## O(2×2)/Ru(0001) surface with hcp-site O at 1/4 ML coverage, Si atom (in C6H14NSi; bonded to N, and to O and 2 Ru of the surface) of reacted SiH3(NiPr2) (split into C6H14NSi (on O and Ru) and 3 × H (on Ru)), surface coverage 0.99 nm⁻²
r2SCAN ΔSCF on r2SCAN+rVV10 geometries results
remark: not checked against measurements; other products may be lower
Si 2p3/2 binding energy shift relative to Si bonded to 3 H and N in gas-phase SiH3(NiPr2), with the work function of the adsorbate-free surface added: -1.22 eV
initial-state part of the Si 2p3/2 shift (relative to Si bonded to 3 H and N in gaseous SiH3(NiPr2), after adding the adsorbate-free surface's work function): 1.62 eV
final-state (screening) part of the Si 2p3/2 shift (relative to Si bonded to 3 H and N in gaseous SiH3(NiPr2), after adding the adsorbate-free surface's work function): -2.84 eV

## clean α-Al2O3(0001) surface, Si atom (in SiH2; bonded to 2 H, and to 3 O of the surface) of reacted SiH2Cl2 (split into SiH2 (on O) and 2 × Cl (on Al)), surface coverage 0.73 nm⁻²
PBEsol ΔSCF on r2SCAN+rVV10 geometries results
remark: not checked against measurements; other products may be lower
Si 2p3/2 core-level shift (CLS) referenced to Si with 2 H and 2 Cl neighbors in the free SiH2Cl2 molecule: -2.30 eV

## adsorbate-free Rh(111), Si atom (in C4H12N2Si; bonded to 2 N, and to 3 Rh of the surface) of reacted SiH2(NMe2)2 (split into C4H12N2Si (on Rh) and 2 × H (on Rh)), surface coverage 1.01 nm⁻²
r2SCAN ΔSCF on r2SCAN+rVV10 geometries results
remark: not checked against measurements; other products may be lower
core-level Si 2p3/2 binding-energy shift (relative to Si bonded to 2 H and 2 N in gaseous SiH2(NMe2)2, after adding the adsorbate-free surface's work function): -1.25 eV
initial-state part of the Si 2p3/2 shift (relative to Si bonded to 2 H and 2 N in gaseous SiH2(NMe2)2, after adding the adsorbate-free surface's work function): 1.81 eV
final-state (screening) part of the Si 2p3/2 shift (relative to Si bonded to 2 H and 2 N in gaseous SiH2(NMe2)2, after adding the adsorbate-free surface's work function): -3.06 eV

## silanol-terminated SiO2 (α-cristobalite, (101) face) with 4.9 single ≡Si–OH sites per nm², Si atom (in C3H9O3Si; bonded to 3 O, and to O of the surface) of the adsorbed product of the step O-H* + SiPh(OMe)3 → O-Si(OMe)3* + C6H6, surface coverage 0.61 nm⁻²
PBEsol ΔSCF on r2SCAN+rVV10 geometries results
remark: not checked against measurements; the product may have lower forms
core-level Si 2p3/2 binding-energy shift (relative to Si bonded to 3 O and C in gaseous SiPh(OMe)3): 1.27 eV

## monoclinic HfO2(-111) hydroxylated to 2.3 bridged and 2.3 terminal OH groups/nm², Si atom (bonded to O and 3 C) of intact adsorbed SiMe3(OMe), surface coverage 0.76 nm⁻²
PBEsol ΔSCF on r2SCAN+rVV10 geometries results
remark: not checked against measurements; at best metastable, as a reacted form is lower
core-level Si 2p3/2 binding-energy shift (relative to Si bonded to O and 3 C in gaseous SiMe3(OMe)): 0.17 eV

## β-Si3N4(0001) slab terminated by 6.0 NH2 and 6.0 NH per square nanometer of surface, Si atom (in Cl4Si2; bonded to Cl and Si, and to 2 N of the surface) of the adsorbed product of the step N-H* + N-Si(SiCl3)Cl2* → (N)2Si(SiCl3)Cl* + HCl (earlier: Si2Cl6 binds at N-H and loses Cl as HCl; SiCl3 = trichlorosilyl), surface coverage 0.67 nm⁻²
HSE06 ΔSCF on r2SCAN+rVV10 geometries results
remark: not checked against measurements; the product may have lower forms
chemical shift ΔEb of the silicon 2p3/2 binding energy relative to silicon bonded to 3 chlorine atoms and to silicon in Si2Cl6 vapour: -4.24 eV

## bare Mo(110), Si atom (in SiH; bonded to H, and to 4 Mo of the surface) of reacted SiH4 (split into SiH (on Mo) and 3 × H (on Mo)), coverage 0.89 per nm²
PBEsol ΔSCF on r2SCAN+rVV10 geometries results
remark: not checked against measurements; other products may be lower
Si 2p3/2 CLS relative to Si coordinated to 4 H in an isolated SiH4 molecule, with the pre-adsorption surface work function added: -3.25 eV

## adsorbate-free Ir(111), Si atom (bonded to 4 O) of intact adsorbed Si(OEt)4, surface coverage 0.98 nm⁻²
PBEsol ΔSCF on r2SCAN+rVV10 geometries results
remark: not checked against measurements
core-level Si 2p3/2 binding-energy shift (relative to Si bonded to 4 O in gaseous Si(OEt)4, after adding the adsorbate-free surface's work function): 0.57 eV

## bare (100) face of TiN, Si atom (in Cl3Si; bonded to 3 Cl, and to Ti of the surface) of reacted SiCl4 (split into Cl3Si (on Ti) and Cl (on Ti)), surface coverage 0.86 nm⁻²
PBEsol ΔSCF on r2SCAN+rVV10 geometries results
remark: not checked against measurements; other products may be lower
Si 2p3/2 CLS relative to Si coordinated to 4 Cl in an isolated SiCl4 molecule, with the pre-adsorption surface work function added: -5.24 eV

## bare Si(100) p(2×2) surface with tilted dimers, Si atom (in C3H9Si; bonded to 3 C, and to Si of the surface) of reacted SiMe3(OH) (split into C3H9Si (on Si) and OH (on Si)), surface coverage 0.85 nm⁻²
HSE06 ΔSCF on r2SCAN+rVV10 geometries results
remark: not checked against measurements; other products may be lower
core-level Si 2p3/2 binding-energy shift (relative to Si bonded to O and 3 C in gaseous SiMe3(OH)): -1.67 eV